* bare monoclinic HfO2(-111), surface Hf atom (bonded to 6 O, and to N of the adsorbate; 1.3 Å below the adsorbate-free surface's top heavy atom; one of 3 alike) beside the adsorbed product of the step ZrCp(NMe2)3 → Zr(C5H5)(NMe2)2* + NMe2*, coverage 0.76 per nm²: r2SCAN on r2SCAN+rVV10 geometries (remark: the product may have lower forms) ground-state q_Bader(Hf) 2.60 e, atoms-in-molecules (AIM) charge on Hf with the core vacancy present and its charge counted 2.71 e, range (max − min) of Hf 4f7/2 shifts over like atoms in the initial-state approximation 0.40 eV